Calculated properties

[HISS] interstitial H near the interface of HfO2 on In-terminated InP(001), 0.1 Å into the amorphous HfO2 from interface 2, the lower cation-terminated (001) face of InP against HfO2, bonded to 1 O at charge +1, bonded to 1 O at charge -1 (remark: one site in one model; includes a wider rearrangement of the stack; the H stays a proton, with its electrons on the stack's own atoms; the same calculation in HSE06 missed its lab check): E(+1/-1) − E_V, with E_V of InP = 1.70 eV
[HISS] dangling-bond center P2O≡In• near the interface between Al₂O₃ and an In-terminated InP(001) substrate, 0.4 Å into the InP from interface 1, the upper cation-terminated (001) face of InP against Al2O3 (remark: one site in one model; one charge is only metastable; the same calculation in HSE06 failed its lab check on Si and SiC): E(0/-1) − E_V, with E_V of InP = 1.72 eV